Q: What does r2SCAN meta-GGA give for CuRh2Mg3YGd2 (Amm2)?
A: The site moments (Gd) is 7.14 μB, the site moments (Y) is 0.04 μB and the site moments (Rh) is -0.07 μB.

Q: What does r2SCAN+U give for SnCrSr2O6 (C2/m)?
A: The site moments (Cr) is 1.69 μB.